Task: estimate the optB86b-vdW result for a parallel bilayer of CdI2-type ZnBr2 on PtSe2 in AbC BcA stacking (sites lettered from the bottom, anions in capitals, strained to a common lattice) (remark: not checked against measurements).
Answer: vacuum-aligned VBM (upper-side vacuum) -5.682 eV and conduction band edge with respect to the vacuum level above the slab -4.325 eV

Q: What does r²SCAN+rVV10 give for the CdCl2 (top)/SnSe2 (bottom) bilayer with antiparallel alignment and AbC AcB stacking (sites labeled bottom to top, uppercase for anions and lowercase for cations, strained to the same lattice parameter) (remark: not checked against measurements)?
A: The E_VBM − E_vac(top) at 0.25 of the way from Γ to M is -6.276 eV, the VBM weight on layer 1 from the bottom is 100 %, the VBM weight on layer 2 from the bottom is 0.00 %, the M-point conduction-band minimum (CBM) measured from the upper-surface vacuum level is -5.161 eV, the proportion of the conduction-band-edge state localised in layer 1 from the bottom is 99 % and the proportion of the conduction-band-edge state localised in layer 2 from the bottom is 1 %.

Task: estimate the HSE06 on r²SCAN+rVV10 geometries result for PtSSe (Se-Pt-S upward) on ZrS2, AbC BaC stacked heterobilayer (sites labeled bottom to top, uppercase for anions and lowercase for cations, strained to the same lattice parameter) (remark: not checked against measurements).
Answer: valence band edge vs. the vacuum level above the top surface (at 0.41 of the way along Γ→K) -6.961 eV, VBM weight on layer 1 from the bottom 2 %, VBM weight on layer 2 from the bottom 98 %, M-point conduction-band minimum (CBM) measured from the upper-surface vacuum level -6.022 eV, proportion of the conduction-band-edge state localised in layer 1 from the bottom 99 % and proportion of the conduction-band-edge state localised in layer 2 from the bottom 1 %

Task: estimate the rev-vdW-DF2 with spin-orbit coupling result for a 6-layer stack of WS2 in AbA BcB CaC AbA CaC AbA stacking (sites lettered from the bottom, anions in capitals) (remark: not checked against measurements).
Answer: VB edge position at Γ relative to E_vac on the upper side -5.381 eV, VBM weight on layer 1 from the bottom 1 %, VBM weight on layer 2 from the bottom 6 %, VBM weight on layer 3 from the bottom 24 %, VBM weight on layer 4 from the bottom 40 % and VBM weight on layer 5 from the bottom 24 %

Task: estimate the HSE06 on r²SCAN+rVV10 geometries result for a bilayer of boron phosphide on MoSSe (S-Mo-Se from the bottom) in AbA Bc stacking (sites labeled bottom to top, uppercase for anions and lowercase for cations, strained to the same lattice parameter) (remark: not checked against measurements).
Answer: valence band maximum at the K point with respect to the top-surface vacuum level -5.493 eV, VBM weight on layer 1 from the bottom 2 %, VBM weight on layer 2 from the bottom 98 %, CBM at K vs. vacuum (top surface) -4.175 eV, proportion of the conduction-band-edge state localised in layer 1 from the bottom 8 % and proportion of the conduction-band-edge state localised in layer 2 from the bottom 92 %

Task: estimate the optB86b-vdW result for a 1T-MgI2 bilayer in the AA (AbC AbC) configuration (site order: bottom to top, uppercase = anion) (remark: not checked against measurements).
Answer: vacuum-aligned VBM (upper-side vacuum) -6.487 eV and conduction band edge with respect to the vacuum level above the slab -2.878 eV

Task: estimate the r²SCAN+rVV10 result for a bilayer of SnSSe (S-Sn-Se from the bottom) on SnSSe (Se-Sn-S from the bottom) in AcB CbA stacking (site order: bottom to top, uppercase = anion) (remark: not checked against measurements).
Answer: E_VBM − E_vac(top) at 0.08 of the way from Γ to M -6.374 eV, VBM weight on layer 1 from the bottom 50 %, VBM weight on layer 2 from the bottom 50 %, M-point conduction-band minimum (CBM) measured from the upper-surface vacuum level -5.269 eV, proportion of the conduction-band-edge state localised in layer 1 from the bottom 50 % and proportion of the conduction-band-edge state localised in layer 2 from the bottom 50 %

Q: What does PBEsol with spin-orbit coupling give for an α-In2Se3-type In2Se2Te monolayer ordered Se-In-Se-In-Te upward (reversed polarity (4-fold metal at top), cell clamped to the polar one (4-fold metal at bottom)) (remark: not checked against measurements)?
A: The VB edge position at Γ relative to E_vac on the upper side is -4.859 eV and the zone-center conduction-band minimum (CBM) measured from the upper-surface vacuum level is -3.662 eV.

Q: What does r²SCAN+rVV10 give for a bilayer of WSSe (S-W-Se from the bottom) on WSSe (Se-W-S from the bottom) in AbA BcB stacking (at +2% biaxial strain, sites lettered from the bottom, anions in capitals) (remark: not checked against measurements)?
A: The VB edge position at Γ relative to E_vac on the upper side is -4.692 eV, the VBM weight on layer 1 from the bottom is 46 %, the VBM weight on layer 2 from the bottom is 54 %, the CBM at K vs. vacuum (top surface) is -3.891 eV, the proportion of the conduction-band-edge state localised in layer 1 from the bottom is 100 % and the proportion of the conduction-band-edge state localised in layer 2 from the bottom is 0.00 %.

Task: estimate the LDA result for a bilayer of GaSe-type GaInSe2 (Se-Ga-In-Se from the bottom) on GaSe-type GaInSe2 (Se-In-Ga-Se from the bottom) in AbbA BccB stacking (site order: bottom to top, uppercase = anion) (remark: not checked against measurements).
Answer: vacuum-aligned VBM (upper-side vacuum) -5.862 eV and conduction band edge with respect to the vacuum level above the slab -4.764 eV

Q: What does rev-vdW-DF2 with spin-orbit coupling give for a bilayer of ZrSSe (S-Zr-Se from the bottom) on ZrSe2 in AbC AbC stacking (sites lettered from the bottom, anions in capitals, strained to a common lattice) (remark: not checked against measurements; rough, as the gap is nearly or fully closed)?
A: The VB edge position at Γ relative to E_vac on the upper side is -5.550 eV, the VBM weight on layer 1 from the bottom is 99 %, the VBM weight on layer 2 from the bottom is 1 %, the M-point conduction-band minimum (CBM) measured from the upper-surface vacuum level is -5.426 eV, the proportion of the conduction-band-edge state localised in layer 1 from the bottom is 64 % and the proportion of the conduction-band-edge state localised in layer 2 from the bottom is 36 %.

Q: What does optB86b-vdW give for a bilayer of GaSe-type In2SeTe (Se-In-In-Te from the bottom) in AbbA BaaB stacking (site order: bottom to top, uppercase = anion) (remark: not checked against measurements)?
A: The vacuum-aligned VBM (upper-side vacuum) is -5.250 eV and the conduction band edge with respect to the vacuum level above the slab is -4.464 eV.

Q: What does rev-vdW-DF2 give for a 5-layer stack of InSe in AbbA BccB CaaC BccB AbbA stacking (sites lettered from the bottom, anions in capitals) (remark: not checked against measurements)?
A: The vacuum-aligned VBM (upper-side vacuum) is -5.581 eV and the conduction band edge with respect to the vacuum level above the slab is -5.067 eV.

Q: What does HSE06 on r²SCAN+rVV10 geometries give for monolayer PtSe2 on a polar monolayer of α-In2Se3-type Al2Se3 (1×1 on 1×1 cells, the polar layer strained to fit, the polar layer's dipole towards PtSe2, which lies on its fourfold side) (remark: not checked against measurements)?
A: The E_VBM − E_vac(top) at 0.20 of the way from Γ to M is -5.081 eV, the VBM weight on layer 1 from the bottom is 100 %, the VBM weight on layer 2 from the bottom is 0.00 %, the CBM energy vs. the upper vacuum level (at 0.44 of Γ→M) is -4.143 eV, the proportion of the conduction-band-edge state localised in layer 1 from the bottom is 2 % and the proportion of the conduction-band-edge state localised in layer 2 from the bottom is 98 %.

Task: estimate the PBEsol with spin-orbit coupling result for 1L-GeTe in the SnS-type phase (structural relaxation initialized in a polar state) (remark: not checked against measurements).
Answer: minus the ionization energy referenced to the upper vacuum level, with the VBM 0.74 of the way from Γ toward X -4.066 eV and conduction band minimum at 0.84 of the way along Γ–Y relative to the top vacuum level -3.484 eV

Q: What does LDA give for a 3-layer stack of α-In2Se3-type Ga2Se3 (fourfold side up) in AcBbA BaCcB CbAaC stacking (sites lettered from the bottom, anions in capitals) (remark: not checked against measurements; rough, as the gap is nearly or fully closed)?
A: The vacuum-aligned VBM (upper-side vacuum) is -3.997 eV and the conduction band edge with respect to the vacuum level above the slab is -4.017 eV.

Task: estimate the r²SCAN+rVV10 result for a bilayer of ZrSSe (S-Zr-Se from the bottom) in AbC AbC stacking (sites lettered from the bottom, anions in capitals) (remark: not checked against measurements).
Answer: VB edge position at Γ relative to E_vac on the upper side -6.260 eV, VBM weight on layer 1 from the bottom 19 %, VBM weight on layer 2 from the bottom 81 %, M-point conduction-band minimum (CBM) measured from the upper-surface vacuum level -5.279 eV, proportion of the conduction-band-edge state localised in layer 1 from the bottom 74 % and proportion of the conduction-band-edge state localised in layer 2 from the bottom 26 %

Task: estimate the r²SCAN+rVV10 result for HfSSe on HfSe2 with the S plane at the interface (S-Hf-Se upward), AbC AbC stacking (sites labeled bottom to top, uppercase for anions and lowercase for cations, strained to the same lattice parameter) (remark: not checked against measurements).
Answer: VB edge position at Γ relative to E_vac on the upper side -5.862 eV, VBM weight on layer 1 from the bottom 99 %, VBM weight on layer 2 from the bottom 1 %, M-point conduction-band minimum (CBM) measured from the upper-surface vacuum level -5.065 eV, proportion of the conduction-band-edge state localised in layer 1 from the bottom 71 % and proportion of the conduction-band-edge state localised in layer 2 from the bottom 29 %

Task: estimate the rev-vdW-DF2 result for SnSSe (Se-Sn-S upward) on SnS2, AbC AcB stacked heterobilayer (sites labeled bottom to top, uppercase for anions and lowercase for cations, strained to the same lattice parameter) (remark: not checked against measurements).
Answer: vacuum-aligned VBM (upper-side vacuum) -6.387 eV and conduction band edge with respect to the vacuum level above the slab -5.776 eV

Q: What does LDA give for a bilayer of GaSe-type GaInS2 (S-In-Ga-S from the bottom) on SnS2 in AbC BaaB stacking (sites lettered from the bottom, anions in capitals, strained to a common lattice) (remark: not checked against measurements)?
A: The vacuum-aligned VBM (upper-side vacuum) is -6.178 eV and the conduction band edge with respect to the vacuum level above the slab is -5.105 eV.

Q: What does optB86b-vdW give for a bilayer of BiTeI (Te-Bi-I from the bottom) in AbC AcB stacking (site order: bottom to top, uppercase = anion) (remark: not checked against measurements)?
A: The vacuum-aligned VBM (upper-side vacuum) is -6.017 eV and the conduction band edge with respect to the vacuum level above the slab is -4.790 eV.

Q: What does LDA give for a bilayer of MoSiGeN4 (N-Ge-N-Mo-N-Si-N from the bottom) on MoSi2N4 in AbBcBbA BaAcAaB stacking (sites labeled bottom to top, uppercase for anions and lowercase for cations, strained to the same lattice parameter) (remark: not checked against measurements)?
A: The vacuum-aligned VBM (upper-side vacuum) is -4.812 eV and the conduction band edge with respect to the vacuum level above the slab is -3.921 eV.

Task: estimate the HSE06 on r²SCAN+rVV10 geometries result for monolayer SiGeSeTe in the SnS structure (Si, Te above, Ge, Se below) (structural relaxation initialized in a polar state) (remark: not checked against measurements; another form is lower than the polar one).
Answer: minus the ionization energy referenced to the upper vacuum level, with the VBM 0.75 of the way from Γ toward X -4.278 eV and conduction band minimum relative to the vacuum above (at 0.75 of the way from Γ to X) -3.346 eV

Task: estimate the PBEsol result for NbOI2-type TaOFCl monolayer, F above / Cl below (structural relaxation initialized in a polar state) (remark: not checked against measurements; it has no polar well).
Answer: vacuum-aligned VBM (upper-side vacuum) -5.978 eV and conduction band edge with respect to the vacuum level above the slab -5.538 eV

Task: estimate the HSE06 on r²SCAN+rVV10 geometries result for the GaS(1L)/Ga2Te3(1L) stack (polar Ga2Te3, α-In2Se3 prototype) (GaS (2×2) rotated 30° on the four-coordinate face of the polar monolayer (√3×√3), the latter strained to match and polarized toward the interface) (remark: not checked against measurements).
Answer: valence band maximum relative to the vacuum above (at 0.47 of the way from Γ to K in the supercell's folded zone) -4.733 eV, VBM weight on layer 1 from the bottom 100 %, VBM weight on layer 2 from the bottom 0.00 %, CBM at supercell M, relative to the vacuum level on the upper side -3.938 eV, proportion of the conduction-band-edge state localised in layer 1 from the bottom 100 % and proportion of the conduction-band-edge state localised in layer 2 from the bottom 0.00 %

Q: What does rev-vdW-DF2 give for a parallel bilayer of GaSe in AbbA BccB stacking (under a vertical pressure of 1 GPa, sites lettered from the bottom, anions in capitals) (remark: not checked against measurements)?
A: The vacuum-aligned VBM (upper-side vacuum) is -5.607 eV and the conduction band edge with respect to the vacuum level above the slab is -4.314 eV.

Task: estimate the optB86b-vdW result for SnSSe (Se-Sn-S upward) on HfSe2, AbC AcB stacked heterobilayer (sites labeled bottom to top, uppercase for anions and lowercase for cations, strained to the same lattice parameter) (remark: not checked against measurements).
Answer: vacuum-aligned VBM (upper-side vacuum) -5.955 eV and conduction band edge with respect to the vacuum level above the slab -5.582 eV

Task: estimate the rev-vdW-DF2 with spin-orbit coupling result for 6L MoS2 (AbA/CaC/AbA/BcB/CaC/AbA) (site order: bottom to top, uppercase = anion) (remark: not checked against measurements).
Answer: VB edge position at Γ relative to E_vac on the upper side -5.618 eV, VBM weight on layer 1 from the bottom 0.00 %, VBM weight on layer 2 from the bottom 1 %, VBM weight on layer 3 from the bottom 7 %, VBM weight on layer 4 from the bottom 28 % and VBM weight on layer 5 from the bottom 46 %

Q: What does r²SCAN+rVV10 give for a 1T-CdCl2 bilayer in the AA (AbC AbC) configuration (site order: bottom to top, uppercase = anion) (remark: not checked against measurements)?
A: The VB edge position at Γ relative to E_vac on the upper side is -8.325 eV, the VBM weight on layer 1 from the bottom is 50 %, the VBM weight on layer 2 from the bottom is 50 %, the zone-center conduction-band minimum (CBM) measured from the upper-surface vacuum level is -3.880 eV, the proportion of the conduction-band-edge state localised in layer 1 from the bottom is 50 % and the proportion of the conduction-band-edge state localised in layer 2 from the bottom is 50 %.

Q: What does r²SCAN+rVV10 give for 1L-ZrOF2 in the NbOI2-type phase (structural relaxation initialized in a polar state) (remark: not checked against measurements; it has no polar well; another form is lower than the polar one)?
A: The VB edge position at Γ relative to E_vac on the upper side is -7.240 eV and the zone-center conduction-band minimum (CBM) measured from the upper-surface vacuum level is -3.237 eV.

Task: estimate the HSE06 on r²SCAN+rVV10 geometries result for the van der Waals bilayer of monolayer H-WTe2 on polar monolayer CuInP2S6 (√3×√3 on 1×1 cells, rotated by 30°, the polar layer strained to fit, the polar layer's dipole towards H-WTe2, which lies on its side with the Cu) (remark: not checked against measurements).
Answer: valence band top relative to E_vac on the upper side, at the folded-zone Γ point of the supercell -5.017 eV, VBM weight on layer 1 from the bottom 0.00 %, VBM weight on layer 2 from the bottom 100 %, conduction band edge E_c at the supercell Γ point with respect to the vacuum above the slab -3.602 eV, proportion of the conduction-band-edge state localised in layer 1 from the bottom 95 % and proportion of the conduction-band-edge state localised in layer 2 from the bottom 5 %

Task: estimate the LDA result for single-layer GaS capped with an antiparallel MgCl2 monolayer in the AbbA CbA arrangement (sites labeled bottom to top, uppercase for anions and lowercase for cations, strained to the same lattice parameter) (remark: not checked against measurements).
Answer: vacuum-aligned VBM (upper-side vacuum) -6.238 eV and conduction band edge with respect to the vacuum level above the slab -3.868 eV